{"compound": "pristine ruthenium (0001) substrate", "system": "Hf atom (bonded to 10 C and 2 Cl, and to Ru of the surface) of intact adsorbed HfCp2Cl2, 0.99 nm⁻² coverage", "method": "r2SCAN+rVV10", "remark": "at best metastable, as a reacted form is lower", "shortest Hf-C bond distance [Å]": 2.51, "Hf-C bond length (max) [Å]": 2.58, "shortest Hf-Cl bond distance [Å]": 2.66, "Hf-Cl bond length (max) [Å]": 2.71, "bond length between adsorbate Hf and surface Ru [Å]": 2.84, "z − z(top heavy atom of the adsorbate-free surface) [Å]": 2.8}